Simulation summary

NbSiC2 [P63mc] | MACE-MPA-0 (machine-learned potential) | minimum optical phonon frequency ω_min at the Γ point (imaginary modes negative): 74.30 1/cm
Nb4SiCN2 [C2/m] | SevenNet-0 (machine-learned potential) | minimum optical phonon frequency ω_min at the Γ point (imaginary modes negative): 97.17 1/cm
WMo2 [P-3m1], +1.2% (0001) biaxial strain | EAM (force field) | minimum optical phonon frequency ω_min at the Γ point (imaginary modes negative): 154.3 1/cm
Sn2GeC7 [Imm2] | PET-OMat-S (machine-learned potential) | minimum optical phonon frequency ω_min at the Γ point (imaginary modes negative): -112.7 1/cm
Ca2Ag2CTe [P-6m2] | PET-OMat-S (machine-learned potential) | minimum optical phonon frequency ω_min at the Γ point (imaginary modes negative): -84.84 1/cm
LuScO2Br2 [P4mm] | PBE+D3(BJ) | minimum optical phonon frequency ω_min at the Γ point (imaginary modes negative): 36.11 1/cm | orientationally averaged electronic relative permittivity ε_r,∞: 4.561 | polarization-averaged long-wavelength refractive index: 2.136 | optical birefringence (extraordinary minus ordinary): -0.222
TiMoC [R3m] | MACE-MPA-0 (machine-learned potential) | minimum optical phonon frequency ω_min at the Γ point (imaginary modes negative): 152.9 1/cm
CuZnS2 [P3m1], +2% biaxial strain in the (0001) plane | DFT (PBEsol) | minimum optical phonon frequency ω_min at the Γ point (imaginary modes negative): 68.56 1/cm
NaHgAsS3 [Cc] | PET-MAD-S 1.6 (machine-learned potential) | minimum optical phonon frequency ω_min at the Γ point (imaginary modes negative): 34.60 1/cm
In2GaSb3 [I-4m2] | DFT (PBE) | minimum optical phonon frequency ω_min at the Γ point (imaginary modes negative): 39.13 1/cm
CdZnSeTe [R3m] | Stillinger-Weber (force field) | minimum optical phonon frequency ω_min at the Γ point (imaginary modes negative): 69.04 1/cm
KLaHfZrO6 [I-4] | DFT (PBE) | minimum optical phonon frequency ω_min at the Γ point (imaginary modes negative): -94.06 1/cm
Si2N2O [Cmc2_1], +2% uniaxial deformation along [100] | DFT (PBE) | minimum optical phonon frequency ω_min at the Γ point (imaginary modes negative): 183.8 1/cm
hexagonal YSi2, +3% (0001) biaxial strain | DFT-LDA | minimum optical phonon frequency ω_min at the Γ point (imaginary modes negative): 149.3 1/cm
Hf2Zr3S10 [I4/mmm] | MACE-MPA-0 (machine-learned potential) | minimum optical phonon frequency ω_min at the Γ point (imaginary modes negative): -69.93 1/cm
In4ScAlN6 [P3m1], pressure: 10 GPa | DFT (PBEsol) | minimum optical phonon frequency ω_min at the Γ point (imaginary modes negative): 44.98 1/cm
wurtzite BP, +1% (0001) biaxial strain | DFT (PBE) | minimum optical phonon frequency ω_min at the Γ point (imaginary modes negative): 214.6 1/cm | orientationally averaged electronic relative permittivity ε_r,∞: 9.089; vs expt.: unstrained BP (F-43m): electronic permittivity = 7.8 (300 K)
InGaSe2 [P-6m2] | PBE+D3 | minimum optical phonon frequency ω_min at the Γ point (imaginary modes negative): -41.58 1/cm
SrCdZnAs2 [P3m1], +1% (0001) biaxial strain | SevenNet-l3i5 (machine-learned potential) | minimum optical phonon frequency ω_min at the Γ point (imaginary modes negative): 58.74 1/cm
Cd3SnSe3Te [P3m1], in the Cd3ZnSe3Te lattice | DFT (PBEsol) | minimum optical phonon frequency ω_min at the Γ point (imaginary modes negative): -34.65 1/cm
ZrVCl6 [Fm-3m] | SevenNet-0 (machine-learned potential) (remark: not the ground state) | minimum optical phonon frequency ω_min at the Γ point (imaginary modes negative): -45.73 1/cm
SnSiO4 [P2_1] | SevenNet-0 (machine-learned potential) | minimum optical phonon frequency ω_min at the Γ point (imaginary modes negative): 80.91 1/cm
Ag2CoAl [P4/mmm] | DFT (PBEsol) | minimum optical phonon frequency ω_min at the Γ point (imaginary modes negative): 93.13 1/cm
Nb2Si3C3Sn2 [R3m] | PET-OMat-S (machine-learned potential) | minimum optical phonon frequency ω_min at the Γ point (imaginary modes negative): -57.99 1/cm